Relaxed structures from a DFT study of a Si vacancy near the interface of SiO2 on 4H-SiC(1-100)

They can include metastable forms and reference structures, such as a clean host or a free molecule. Learned potentials proposed many of the starting structures, and made any amorphous part.

A periodic cell (C80H4O69Si111, charge +1, net moment 1 μB), relaxed in r2SCAN:
264
Lattice="12.3112 0 0 0 10.0772 0 -0.1149 0.7693 25.09" pbc="T T T"
C 4.62 7.197 0.144
Si 7.627 5.16 0.171
Si 4.537 5.283 0.161
C 7.784 7.068 0.177
C 1.498 7.19 0.229
H 3.046 10.036 0.158
Si 10.754 5.137 0.334
Si 1.489 5.3 0.3
C 10.749 7.033 0.35
C 6.082 4.583 1.046
Si 6.103 2.698 1.124
Si 12.303 2.659 1.145
Si 3.036 2.791 1.11
C 9.16 4.546 1.12
Si 3.065 7.772 1.122
Si 6.168 7.784 1.053
C 6.179 9.662 1.143
Si 9.19 2.701 1.214
C -0.003 4.547 1.165
C 3.043 4.685 1.176
Si 9.22 7.779 1.2
Si 12.293 7.776 1.177
C 3.053 9.64 1.183
C 12.242 9.65 1.178
C 9.202 9.663 1.163
Si 1.507 0.205 2.026
Si 4.601 0.213 2.007
C 1.536 2.098 2.02
C 4.56 2.11 1.994
Si 7.67 0.2 2.076
Si 10.733 0.198 2.082
C 7.64 2.093 2.058
C 10.751 2.091 2.061
C 6.157 7.124 2.845
Si 6.116 5.224 2.865
Si 9.185 5.218 2.905
Si 12.288 5.21 2.938
Si 3.052 5.259 2.937
C 3.061 7.148 2.91
C 9.213 7.117 2.936
C 12.289 7.111 2.932
Si 1.519 2.717 3.804
Si 4.578 2.719 3.787
Si 7.656 2.715 3.818
Si 10.746 2.713 3.823
C 1.516 4.607 3.832
C 4.592 4.609 3.797
C 7.65 4.603 3.793
C 10.732 4.601 3.808
Si 7.666 7.747 3.808
Si 10.754 7.744 3.832
Si 1.52 7.758 3.816
Si 4.608 7.762 3.777
C 1.507 9.645 3.805
C 4.607 9.649 3.788
C 7.672 9.632 3.831
C 10.741 9.631 3.838
Si 3.057 0.196 4.677
Si 6.129 0.198 4.7
Si 9.205 0.193 4.716
Si 12.285 0.196 4.705
C 3.05 2.09 4.688
C 6.118 2.09 4.685
C 9.204 2.089 4.706
C 12.287 2.092 4.7
Si 1.508 5.234 5.607
Si 4.593 5.235 5.575
Si 7.66 5.233 5.578
Si 10.738 5.233 5.589
C 1.514 7.13 5.6
C 4.603 7.132 5.564
C 7.67 7.126 5.582
C 10.748 7.124 5.603
Si 3.048 2.713 6.461
Si 6.126 2.713 6.456
Si 9.206 2.714 6.482
Si 12.277 2.719 6.474
C 3.055 4.603 6.486
C 6.123 4.601 6.461
C 9.204 4.602 6.474
C 12.27 4.605 6.491
Si 3.061 7.75 6.476
Si -0.029 7.75 6.499
Si 6.135 7.755 6.472
Si 9.208 7.752 6.487
C -0.029 9.638 6.478
C 3.064 9.637 6.451
C 6.136 9.642 6.474
C 9.206 9.64 6.48
C 1.5 2.088 7.346
C 4.59 2.087 7.326
Si 1.507 10.28 7.338
C 7.666 2.09 7.353
C 10.75 2.098 7.385
Si 4.592 10.27 7.352
Si 7.675 10.275 7.371
Si 10.756 10.287 7.367
Si 6.122 5.233 8.232
C 6.145 7.126 8.241
Si 3.059 5.221 8.277
Si 9.201 5.229 8.258
Si 12.26 5.223 8.279
C -0.039 7.118 8.283
C 3.071 7.115 8.262
C 9.203 7.12 8.26
C 1.693 9.56 9.023
Si 1.505 2.685 9.119
Si 4.596 2.713 9.083
Si 7.659 2.717 9.125
C 7.653 4.603 9.1
Si 4.621 7.74 9.148
C 4.609 9.624 9.119
C 7.676 9.643 9.145
C 10.575 9.576 9.06
Si 10.732 2.706 9.176
C 1.491 4.593 9.15
C 4.61 4.601 9.169
C 10.723 4.611 9.209
Si 1.503 7.726 9.162
Si 10.736 7.734 9.191
Si 7.675 7.758 9.156
C 3.059 2.056 9.924
C 6.11 2.08 9.967
C 9.189 2.092 10.031
Si 3.07 10.247 10.033
Si 6.13 10.278 10.007
C -0.018 2.285 10.118
Si 9.215 10.296 10.078
Si 7.644 5.248 10.85
Si 1.48 5.237 10.927
C 1.508 7.135 10.942
C 4.66 7.125 10.933
C 7.68 7.146 10.939
Si 4.645 5.231 10.987
Si 10.718 5.26 11.026
C 10.711 7.158 10.997
Si 3.035 2.715 11.625
Si 6.062 2.69 11.722
Si 9.207 2.7 11.806
C 3.033 4.601 11.752
C 9.115 4.575 11.783
Si 3.104 7.707 11.785
Si -0.04 7.751 11.84
Si 6.172 7.81 11.839
C 3.07 9.58 11.802
C 6.135 9.685 11.768
C -0.047 4.649 11.936
C 6.204 4.562 11.862
Si 9.174 7.829 11.885
C 9.219 9.708 11.857
Si -0.02 2.748 11.96
C -0.028 9.557 12.195
C 4.513 2.1 12.602
C 7.598 2.126 12.645
C 1.617 2.064 12.664
C 10.72 2.104 12.742
Si 1.593 10.243 12.741
Si 4.592 10.286 12.666
Si 7.64 10.336 12.692
Si 10.723 10.315 12.867
O 8.694 4.955 13.152
O 3.272 6.937 13.239
O 12.21 7.067 13.332
Si 7.148 4.466 13.534
Si 2.987 5.344 13.467
O 6.383 7.494 13.463
O 8.973 7.569 13.514
Si 0.073 5.48 13.64
H 10.65 2.516 13.759
O 7.307 2.849 13.889
O 2.121 2.55 13.959
Si 3.767 2.784 14.144
H 4.636 9.822 14.066
O 1.562 5.243 14.209
O 7.595 9.718 14.201
O 4.011 4.413 14.332
Si 7.652 8.088 14.349
O 1.832 9.781 14.276
O 10.716 9.894 14.455
O 11.369 5.036 14.807
O 6.641 5.135 14.875
O 4.193 2.072 15.502
Si 1.773 9.015 15.696
O 2.791 7.743 15.763
O 7.652 7.799 15.938
O 0.233 8.546 15.915
Si 11.167 9.41 15.941
Si 11.319 4.649 16.38
Si 6.102 5.161 16.4
O 11.01 3.06 16.469
O 5.074 6.413 16.478
O 9.967 8.618 16.644
O 2.264 10.083 16.823
O 11.499 0.577 16.899
Si 4.191 2.833 16.936
Si 3.984 7.529 16.855
O 5.479 3.78 16.963
O 2.947 3.854 17.099
O 0.437 4.911 17.134
O 10.113 5.43 17.097
O 4.622 9.028 17.123
O 7.418 5.249 17.283
Si 8.502 8.324 17.259
Si 11.692 2.021 17.508
O 0.935 2.409 17.727
Si 1.523 3.916 17.84
Si 3.59 10.147 17.767
O 4.172 1.573 17.959
Si 8.794 5.513 18.032
O 7.772 9.62 17.962
O 3.242 7.104 18.238
O 8.661 7.12 18.37
O 11.03 2.181 18.966
O 8.896 4.35 19.176
O 3.209 9.592 19.243
O 1.788 4.331 19.377
Si 8.021 10.195 19.493
Si 3.338 8.005 19.584
O 9.599 9.793 19.608
O 7.89 1.773 19.784
O 4.821 7.747 20.162
Si 8.559 3.227 20.33
O 11.701 8.155 20.337
O 2.093 7.595 20.504
O 7.023 9.304 20.472
Si 11.279 2.165 20.565
Si 10.683 9.375 20.725
Si 1.198 4.338 20.878
O 9.893 2.769 21.139
O 0.196 3.083 21.06
O 0.38 5.734 21.076
Si 0.608 7.339 21.074
Si 6.121 8.056 21.062
O 11.544 10.714 21.051
O 6.949 6.667 21.235
O 7.771 4.157 21.446
O 2.447 4.15 21.932
O 9.682 8.969 21.928
Si 7.8 5.627 22.151
O 9.244 6.407 22.353
O 5.517 8.336 22.535
O 0.595 7.906 22.582
Si 9.374 7.881 23.038
O 2.943 8.953 23.101
Si 2.752 4.512 23.475
Si 1.412 8.798 23.63
Si 4.483 8.93 23.597
O 4.102 5.424 23.744
O 7.308 5.464 23.704
O 0.785 10.316 23.678
O 4.965 10.499 23.726
O 7.651 0.902 23.842
O 10.503 0.876 23.875
O 1.466 5.428 23.895
O 8.01 8.249 23.902
H 10.702 5.492 24.014
O 10.63 8.142 24.05
Si 11.992 1.049 24.545
Si 6.175 1.124 24.533
Si 9.076 1.214 24.578
O 2.866 3.267 24.557
O 5.965 2.733 24.735
O -0.088 2.668 24.755
O 9.084 2.835 24.802

A periodic cell (C80H4O69Si111, charge -1, net moment 1 μB), relaxed in r2SCAN:
264
Lattice="12.3112 0 0 0 10.0772 0 -0.1149 0.7693 25.09" pbc="T T T"
C 4.612 7.196 0.148
Si 7.631 5.169 0.186
Si 4.536 5.282 0.171
C 7.768 7.073 0.198
C 1.497 7.187 0.234
H 3.042 10.032 0.164
Si 10.757 5.147 0.349
Si 1.486 5.297 0.311
C 10.749 7.039 0.369
C 6.081 4.58 1.047
Si 6.169 7.776 1.049
Si 6.102 2.695 1.131
Si 3.034 2.786 1.12
C 9.16 4.544 1.124
Si 3.063 7.767 1.128
C 6.173 9.659 1.147
Si 9.191 2.7 1.221
Si 12.302 2.655 1.155
C -0.004 4.541 1.17
C 3.042 4.681 1.179
Si 9.22 7.762 1.194
Si 12.287 7.764 1.182
C 3.05 9.635 1.188
C 12.24 9.643 1.184
C 9.198 9.657 1.169
Si 1.505 0.199 2.036
Si 4.6 0.207 2.014
C 1.534 2.092 2.024
C 4.559 2.106 1.997
Si 7.669 0.193 2.081
Si 10.729 0.19 2.09
C 7.638 2.09 2.059
C 10.749 2.085 2.064
C 6.153 7.12 2.845
Si 6.115 5.221 2.873
Si 9.185 5.216 2.915
Si 12.288 5.206 2.948
Si 3.05 5.255 2.946
C 3.059 7.143 2.912
C 9.212 7.113 2.942
C 12.291 7.107 2.938
Si 1.518 2.711 3.814
Si 4.576 2.714 3.796
Si 7.655 2.71 3.825
Si 10.746 2.708 3.832
C 1.516 4.601 3.836
C 4.59 4.604 3.799
C 7.648 4.598 3.795
C 10.732 4.596 3.811
Si 7.667 7.74 3.808
Si 10.752 7.737 3.836
Si 1.518 7.752 3.825
Si 4.608 7.757 3.781
C 1.505 9.64 3.809
C 4.603 9.645 3.79
C 7.669 9.628 3.831
C 10.739 9.626 3.841
Si 3.056 0.188 4.688
Si 6.128 0.19 4.705
Si 9.202 0.186 4.721
Si 12.284 0.189 4.715
C 3.049 2.084 4.691
C 6.116 2.084 4.686
C 9.202 2.083 4.707
C 12.285 2.087 4.702
Si 1.508 5.23 5.617
Si 4.59 5.23 5.583
Si 7.66 5.229 5.585
Si 10.738 5.229 5.598
C 1.513 7.125 5.603
C 4.6 7.127 5.564
C 7.668 7.121 5.581
C 10.748 7.12 5.604
Si 3.043 2.706 6.471
Si 6.125 2.706 6.462
Si 9.209 2.708 6.489
Si 12.277 2.712 6.485
C 3.055 4.596 6.487
C 6.121 4.595 6.461
C 9.203 4.596 6.474
C 12.27 4.599 6.492
Si -0.03 7.747 6.508
Si 3.06 7.747 6.485
Si 6.134 7.748 6.474
Si 9.207 7.748 6.49
C -0.03 9.635 6.48
C 3.056 9.635 6.455
C 6.132 9.636 6.474
C 9.204 9.637 6.478
C 4.588 2.08 7.326
C 1.498 2.083 7.35
C 7.664 2.083 7.352
C 10.748 2.094 7.386
Si 1.503 10.269 7.362
Si 4.587 10.26 7.358
Si 7.674 10.266 7.373
Si 10.754 10.278 7.375
Si 6.121 5.227 8.237
C 6.143 7.12 8.241
Si 3.057 5.223 8.282
Si 9.203 5.229 8.262
Si 12.261 5.224 8.287
C -0.038 7.114 8.284
C 3.068 7.109 8.263
C 9.202 7.114 8.258
C 1.655 9.56 9.045
Si 1.489 2.686 9.132
Si 4.59 2.703 9.087
Si 7.662 2.708 9.129
C 1.497 4.595 9.146
C 7.652 4.596 9.097
Si 4.618 7.738 9.145
C 4.603 9.621 9.122
C 7.675 9.639 9.144
C 10.584 9.57 9.058
Si 10.745 2.706 9.188
C 4.609 4.593 9.167
C 10.718 4.614 9.205
Si 1.504 7.736 9.169
Si 10.737 7.738 9.193
Si 7.677 7.755 9.152
C 3.054 2.048 9.919
C 6.108 2.073 9.963
C 9.19 2.086 10.027
Si 3.048 10.23 10.028
Si 6.128 10.266 9.999
C -0.021 2.293 10.114
Si 9.224 10.286 10.07
Si 7.648 5.242 10.847
Si 1.477 5.241 10.926
C 1.512 7.13 10.943
C 4.662 7.117 10.931
C 7.681 7.14 10.936
Si 4.642 5.225 10.985
Si 10.725 5.266 11.027
C 10.716 7.158 10.996
Si 3.025 2.7 11.619
Si 6.063 2.678 11.719
C 3.033 4.591 11.748
Si 9.215 2.691 11.804
C 9.12 4.568 11.775
Si 3.1 7.706 11.779
Si -0.034 7.816 11.838
Si 6.173 7.807 11.83
C 3.071 9.572 11.8
C 6.138 9.68 11.765
C 9.222 9.704 11.849
Si -0.02 2.741 11.936
C -0.045 4.648 11.936
C 6.204 4.554 11.858
Si 9.186 7.831 11.874
C -0.02 9.594 12.09
C 4.512 2.092 12.597
C 7.601 2.121 12.636
C 1.609 2.055 12.654
C 10.727 2.102 12.731
Si 1.545 10.227 12.702
Si 4.584 10.274 12.655
Si 7.651 10.331 12.677
Si 10.783 10.301 12.814
O 8.693 4.95 13.15
O 3.282 6.928 13.235
O 12.21 7.073 13.32
Si 7.151 4.453 13.521
Si 2.985 5.337 13.456
O 6.384 7.49 13.46
O 8.976 7.566 13.509
Si 0.078 5.493 13.615
H 10.651 2.505 13.749
O 7.303 2.842 13.891
O 2.118 2.557 13.952
Si 3.759 2.779 14.126
H 4.647 9.819 14.058
O 1.562 5.249 14.209
O 7.593 9.719 14.195
O 4.008 4.408 14.334
Si 7.657 8.091 14.331
O 1.873 9.816 14.264
O 10.695 9.923 14.439
O 11.382 5.051 14.806
O 6.653 5.129 14.871
O 4.186 2.075 15.497
Si 1.778 9.041 15.66
O 2.789 7.758 15.755
O 7.66 7.805 15.93
O 0.238 8.574 15.894
Si 11.165 9.431 15.9
Si 11.322 4.66 16.366
Si 6.1 5.165 16.382
O 11.011 3.072 16.471
O 5.074 6.421 16.466
O 9.981 8.63 16.639
Si 3.983 7.54 16.834
O 2.263 10.087 16.822
O 11.493 0.583 16.893
Si 4.187 2.84 16.919
O 5.473 3.79 16.96
O 2.944 3.861 17.102
O 0.43 4.919 17.149
O 10.107 5.432 17.087
O 4.627 9.036 17.116
Si 8.515 8.333 17.239
O 7.404 5.259 17.291
Si 11.69 2.024 17.498
O 0.932 2.414 17.732
Si 1.521 3.921 17.839
Si 3.591 10.155 17.752
O 4.173 1.583 17.953
Si 8.79 5.522 18.02
O 7.784 9.626 17.96
O 3.251 7.112 18.225
O 8.667 7.13 18.358
O 11.031 2.182 18.962
O 8.894 4.358 19.169
O 3.222 9.601 19.236
O 1.797 4.331 19.379
Si 8.025 10.198 19.491
Si 3.347 8.013 19.568
O 9.602 9.8 19.616
O 7.892 1.78 19.784
O 4.829 7.748 20.151
Si 8.56 3.24 20.327
O 11.707 8.165 20.34
O 2.098 7.601 20.485
O 7.021 9.311 20.469
Si 11.279 2.17 20.559
Si 10.682 9.379 20.737
Si 1.203 4.343 20.879
O 11.544 0.645 21.053
O 9.896 2.782 21.132
O 0.196 3.09 21.053
O 0.387 5.742 21.067
Si 0.618 7.348 21.071
Si 6.12 8.061 21.065
O 6.948 6.673 21.239
O 7.777 4.171 21.444
O 2.445 4.153 21.938
O 9.682 8.97 21.932
Si 7.808 5.641 22.163
O 9.25 6.419 22.349
O 5.498 8.34 22.527
O 0.616 7.907 22.575
Si 9.382 7.89 23.062
O 2.94 8.965 23.107
Si 2.749 4.514 23.487
Si 1.41 8.797 23.644
Si 4.478 8.93 23.609
O 4.1 5.424 23.747
O 7.315 5.469 23.711
O 0.776 10.312 23.679
O 4.968 10.498 23.726
O 7.65 0.904 23.847
O 10.499 0.875 23.88
O 1.462 5.428 23.899
O 8.003 8.241 23.893
H 10.701 5.499 24.029
O 10.657 8.131 24.04
Si 6.174 1.12 24.546
Si 11.987 1.042 24.56
Si 9.074 1.209 24.593
O 2.863 3.265 24.559
O 5.962 2.731 24.738
O -0.089 2.662 24.76
O 9.083 2.832 24.806

A periodic cell (C80H4O69Si111, net moment 2 μB), relaxed in r2SCAN:
264
Lattice="12.3112 0 0 0 10.0772 0 -0.1149 0.7693 25.09" pbc="T T T"
C 4.614 7.199 0.148
Si 7.632 5.172 0.183
Si 4.539 5.286 0.167
C 7.769 7.077 0.197
C 1.499 7.19 0.232
H 3.046 10.035 0.162
Si 10.759 5.151 0.343
Si 1.489 5.3 0.306
C 10.751 7.042 0.365
C 6.083 4.583 1.047
Si 6.171 7.78 1.045
Si 6.105 2.699 1.128
Si 12.304 2.659 1.15
Si 3.037 2.79 1.115
C 9.162 4.548 1.122
Si 3.065 7.77 1.122
C 6.177 9.663 1.147
Si 9.193 2.704 1.217
C -0.001 4.545 1.168
C 3.044 4.684 1.177
Si 9.222 7.766 1.19
Si 12.29 7.768 1.175
C 3.053 9.639 1.187
C 12.242 9.647 1.182
C 9.201 9.661 1.167
Si 1.508 0.203 2.029
Si 4.604 0.211 2.009
C 1.537 2.095 2.022
C 4.561 2.109 1.996
Si 7.673 0.198 2.077
Si 10.731 0.194 2.083
C 7.641 2.094 2.059
C 10.751 2.089 2.063
C 6.156 7.124 2.845
Si 6.117 5.225 2.868
Si 9.188 5.22 2.908
Si 12.29 5.21 2.941
Si 3.053 5.259 2.94
C 3.062 7.147 2.911
C 9.214 7.117 2.941
C 12.293 7.11 2.936
Si 1.52 2.715 3.807
Si 4.579 2.718 3.789
Si 7.657 2.714 3.82
Si 10.748 2.712 3.825
C 1.518 4.605 3.834
C 4.593 4.608 3.798
C 7.65 4.602 3.794
C 10.734 4.6 3.809
Si 7.67 7.744 3.803
Si 10.754 7.74 3.828
Si 1.52 7.755 3.816
Si 4.611 7.76 3.775
C 1.508 9.643 3.808
C 4.607 9.648 3.789
C 7.674 9.632 3.834
C 10.742 9.63 3.84
Si 3.06 0.192 4.678
Si 6.132 0.194 4.7
Si 9.208 0.191 4.718
Si 12.286 0.193 4.705
C 3.052 2.087 4.689
C 6.119 2.088 4.685
C 9.205 2.088 4.707
C 12.287 2.09 4.701
Si 1.51 5.233 5.609
Si 4.593 5.234 5.576
Si 7.661 5.234 5.578
Si 10.739 5.233 5.59
C 1.516 7.128 5.601
C 4.604 7.13 5.564
C 7.671 7.126 5.582
C 10.75 7.124 5.602
Si 3.048 2.71 6.461
Si 6.127 2.711 6.455
Si 9.209 2.714 6.482
Si 12.279 2.717 6.475
C 3.056 4.599 6.486
C 6.123 4.599 6.46
C 9.205 4.602 6.474
C 12.271 4.603 6.49
Si -0.028 7.749 6.496
Si 3.064 7.748 6.475
Si 6.138 7.752 6.469
Si 9.211 7.753 6.484
C -0.027 9.638 6.477
C 3.062 9.637 6.45
C 6.138 9.64 6.475
C 9.213 9.641 6.487
C 1.5 2.085 7.345
C 4.59 2.084 7.324
Si 1.51 10.273 7.34
Si 4.592 10.266 7.349
C 7.667 2.089 7.352
C 10.751 2.1 7.386
Si 7.678 10.272 7.37
Si 10.766 10.287 7.372
Si 6.122 5.231 8.231
C 6.146 7.125 8.242
Si 3.061 5.222 8.274
Si 9.202 5.236 8.256
Si 12.261 5.224 8.277
C -0.037 7.115 8.281
C 3.072 7.11 8.261
C 9.206 7.125 8.26
C 1.671 9.553 9.026
Si 1.497 2.69 9.117
Si 4.594 2.708 9.08
Si 7.66 2.715 9.123
C 1.494 4.596 9.145
C 7.653 4.603 9.097
Si 4.621 7.738 9.141
C 4.606 9.623 9.119
C 7.684 9.644 9.146
C 10.612 9.583 9.08
Si 10.735 2.719 9.176
C 4.61 4.596 9.167
C 10.717 4.621 9.204
Si 1.508 7.726 9.152
Si 10.743 7.735 9.189
Si 7.678 7.759 9.152
C 3.053 2.053 9.917
C 6.108 2.078 9.963
C 9.19 2.093 10.029
Si 3.06 10.239 10.019
Si 6.131 10.273 9.998
C -0.026 2.311 10.109
Si 9.223 10.298 10.075
Si 7.644 5.245 10.845
Si 1.478 5.236 10.92
C 1.506 7.132 10.938
C 4.658 7.122 10.931
C 7.679 7.144 10.938
Si 4.643 5.228 10.982
Si 10.716 5.26 11.021
C 10.709 7.155 10.997
Si 3.031 2.71 11.614
Si 6.062 2.686 11.717
C 3.031 4.596 11.748
Si 9.204 2.698 11.803
C 9.115 4.572 11.778
Si -0.041 7.744 11.838
Si 3.1 7.704 11.778
Si 6.17 7.808 11.833
C 3.065 9.576 11.797
C 6.133 9.682 11.764
Si -0.024 2.751 11.944
C 6.203 4.56 11.859
C -0.05 4.651 11.936
Si 9.174 7.828 11.88
C 9.216 9.707 11.855
C -0.037 9.543 12.197
C 4.51 2.097 12.595
C 7.596 2.125 12.638
C 1.61 2.062 12.65
C 10.72 2.101 12.735
Si 1.587 10.242 12.725
Si 4.588 10.283 12.655
Si 7.636 10.336 12.684
Si 10.72 10.312 12.861
O 8.692 4.956 13.151
O 3.269 6.933 13.235
O 12.212 7.064 13.334
Si 7.148 4.461 13.526
Si 2.984 5.339 13.458
O 6.381 7.495 13.462
O 8.973 7.572 13.514
Si 0.074 5.476 13.633
H 10.657 2.513 13.753
O 7.301 2.847 13.89
O 2.116 2.546 13.951
Si 3.761 2.78 14.131
H 4.631 9.822 14.056
O 1.562 5.239 14.209
O 7.592 9.722 14.197
O 4.007 4.408 14.328
Si 7.651 8.092 14.343
O 1.82 9.788 14.269
O 10.712 9.902 14.456
O 11.373 5.035 14.809
O 6.646 5.135 14.871
O 4.183 2.072 15.496
Si 1.768 9.021 15.685
O 2.787 7.749 15.755
O 7.652 7.806 15.936
O 0.23 8.549 15.915
Si 11.164 9.415 15.937
Si 11.315 4.649 16.378
Si 6.099 5.163 16.389
O 11.009 3.06 16.472
O 5.071 6.417 16.464
O 9.967 8.623 16.646
Si 3.983 7.534 16.841
O 2.261 10.086 16.815
O 11.499 0.578 16.902
Si 4.184 2.837 16.924
O 5.471 3.785 16.954
O 2.941 3.859 17.095
O 0.428 4.913 17.145
O 10.102 5.427 17.09
O 4.621 9.034 17.109
O 7.405 5.255 17.289
Si 8.501 8.329 17.257
Si 11.69 2.022 17.51
O 0.933 2.41 17.73
Si 1.52 3.918 17.843
Si 3.589 10.151 17.756
O 4.168 1.578 17.951
Si 8.786 5.515 18.03
O 7.774 9.624 17.966
O 3.247 7.109 18.227
O 8.66 7.123 18.366
O 11.03 2.183 18.968
O 8.892 4.351 19.172
O 3.213 9.595 19.233
O 1.795 4.33 19.379
Si 8.023 10.197 19.5
Si 3.344 8.008 19.575
O 9.602 9.796 19.611
O 7.892 1.777 19.79
O 4.829 7.75 20.148
Si 8.559 3.235 20.336
O 11.704 8.161 20.338
O 2.095 7.595 20.488
O 7.021 9.308 20.474
Si 11.28 2.167 20.567
Si 10.681 9.375 20.736
Si 1.203 4.342 20.882
O 9.896 2.779 21.139
O 0.199 3.086 21.056
O 0.384 5.738 21.068
Si 0.613 7.344 21.073
Si 6.12 8.058 21.067
O 11.544 10.718 21.052
O 6.946 6.669 21.237
O 7.776 4.169 21.449
O 2.449 4.153 21.936
O 9.678 8.972 21.93
Si 7.807 5.64 22.163
O 9.248 6.42 22.351
O 5.497 8.336 22.527
O 0.613 7.907 22.575
Si 9.379 7.892 23.06
O 2.941 8.966 23.105
Si 2.753 4.515 23.483
Si 1.411 8.799 23.639
Si 4.479 8.931 23.606
O 4.103 5.426 23.747
O 7.313 5.471 23.712
O 0.779 10.315 23.678
O 4.97 10.498 23.726
O 7.652 0.907 23.845
O 10.501 0.879 23.877
O 1.466 5.429 23.897
O 8.002 8.246 23.894
H 10.703 5.499 24.025
O 10.655 8.135 24.038
Si 6.177 1.123 24.542
Si 11.99 1.046 24.554
Si 9.076 1.213 24.588
O 2.867 3.267 24.559
O 5.965 2.733 24.737
O -0.087 2.666 24.758
O 9.085 2.835 24.804
